Calculated properties

Calculations on the recoil ejection of TiCl3 from the surface of TiN (100) (bare starting surface, added chlorine coverage 16.8 nm⁻²) (2.662 eV of recoil energy imparted along the outward normal to the entire TiCl3 moiety, attached via 3 Ti–Cl bonds with its Ti lying 1.69 Å beneath the topmost atom, 0.71 nm² simulation cell, 0 K, single run) with r2SCAN molecular dynamics (remark: may be off, as the trajectory didn't conserve energy well) yield a TiCl3 kinetic energy perpendicular to the surface at 30.45 fs of 1.95 eV, a TiCl3 kinetic energy perpendicular to the surface at 66.94 fs of 0.96 eV, a TiCl3 kinetic energy perpendicular to the surface at 131.5 fs of 0.25 eV, a TiCl3 kinetic energy perpendicular to the surface at 235.36 fs of 0.19 eV and a TiCl3 kinetic energy perpendicular to the surface at 330.79 fs of 0.22 eV.